Calculated properties

InGaZnO4 in the amorphous phase, In atom (bonded to 5 O; 2.52 Å from the defect) at interstitial H (charge +1; as a hydroxyl; nearest metals In at 2.5 Å, Ga at 2.6 Å, Ga at 2.7 Å, Zn at 2.7 Å and In at 3.0 Å) / r2SCAN meta-GGA (remark: such values missed their lab check, which had only other elements; a learned potential made the glass) / ¹¹⁵In C_Q 216 MHz / quadrupolar asymmetry 0.04